single Cu adatom on clean NiAl(110) / r2SCAN+rVV10 / closest Ni separation at the diffusion saddle point (lowest-barrier hop) 2.24 Å / adatom height at the transition state of the easiest hop, relative to the clean surface's outermost atom 1.72 Å / Bader partial charge at the lowest-barrier hop's transition state -0.34 e / adatom local spin magnetic moment, magnitude, by Hirshfeld analysis at the saddle of the minimum-barrier hop 0.00 Bohr magnetons